{"formula": "otherwise H-covered Si(001)-2×1", "case": "band of the wag of SiH2 bonded to Cl and Sn (one mode per cell) at the reacting site after the step SiH2Cl2(g) → SiH2Cl* + Cl* (at the two atoms of one dimer (bare Si and bare Sn)), 2.4 nm² cell", "xc": "r2SCAN+rVV10", "remark": "the product may have lower forms", "harmonic vibrational frequency [cm⁻¹]": 783, "harmonic band position after H → D exchange [cm⁻¹]": 587}
{"formula": "α-cristobalite SiO2(101) with 4.9 single silanols per nm²", "case": "band of the symmetric Hf-C stretch of CH bonded to two C and Hf (mixed with the skeletal bend at N bonded to two C and Hf; skeletal bend at HfH bonded to five C, N and O; 2 modes per cell) at the reacting site after the step O-Hf(C5H5)(NMe2)2* → O-HfH(C5H5)(NMe2)* + MeN=CH2 (earlier: HfCp(NMe2)3 binds at O-H and loses NMe2 as HNMe2), 1.6 nm² cell", "xc": "PBEsol", "remark": "such values missed their lab check in r2SCAN+rVV10; the product may have lower forms; less sure, as it couples to atoms that were held", "intensity-weighted band center in the harmonic approximation [cm⁻¹]": 304}